Simulation summary

formula & symmetry & case & theory & result \\
\hline
ScMnPd$_{6}$ & P4/mmm & - & DFT-LDA & bulk modulus 194 GPa \\
MgTi$_{2}$TaO$_{6}$ & R3 & (0001) in-plane biaxial strain of +1.6% & PET-OMat-S (machine-learned potential) & volume 11.1 Å³ per atom \\
MnAu$_{9}$Cu$_{2}$ & P4/mmm & - & r²SCAN & lattice constant a 4.067 Å; lattice constant c 11.94 Å; density 16.43 g/cm³; mean distance to the nearest neighbour 2.832 Å; shortest distance from Cu to its first shell of neighbours 2.810 Å; longest distance from Cu to its first shell of neighbours 2.876 Å \\
Y$_{6}$AlN$_{7}$ & I4/mmm & - & PET-OMat-S (machine-learned potential) & volume 14.1 Å³ per atom \\